{"compound": "TaSi2", "space_group": "P6222", "system": "antisite disorder, long-range order parameter 0.90, where 1 is ordered and 0 random", "method": "PBEsol", "typical Ta–Ta nearest-neighbor distance [angstrom]": 3.19, "typical distance d(Ta–Si) to the closest Si atom [angstrom]": 2.60, "typical Si–Si nearest-neighbor distance [angstrom]": 2.55}
{"compound": "Al3Ta", "space_group": "I4/mmm", "system": "vacancies created by randomly removing Ta atoms, D0₂₂ structure, 6.2 defects per 100 lattice sites, i.e. 25% of the Ta sublattice", "method": "PBEsol", "typical Ta–Ta nearest-neighbor distance [angstrom]": 3.79, "typical distance d(Ta–Al) to the closest Al atom [angstrom]": 2.70, "typical Al–Al nearest-neighbor distance [angstrom]": 2.68}
{"compound": "TaC", "space_group": "Fm-3m", "system": "randomly placed Ta vacancies, 5.8 per 100 lattice sites, or 12% of the Ta sites", "method": "PBEsol", "remark": "some light atoms bonded to each other", "typical Ta–Ta nearest-neighbor distance [angstrom]": 3.05, "typical distance d(Ta–C) to the closest C atom [angstrom]": 2.15, "typical C–C nearest-neighbor distance [angstrom]": 3.07}
{"compound": "TaN", "space_group": "P-6m2", "system": "vacancies created by randomly removing Ta atoms, 6% of Ta sites, equivalent to 2.9 per 100 total lattice sites", "method": "PBEsol", "typical Ta–Ta nearest-neighbor distance [angstrom]": 2.84, "typical distance d(Ta–N) to the closest N atom [angstrom]": 2.15, "typical N–N nearest-neighbor distance [angstrom]": 2.80}